Q: What does HISS give for rhombohedral VPt$_{2}$Al$_{4}$ (R$\bar{3}$m) (remark: not the ground state)?
A: The net magnetization is 0.00 μB per atom.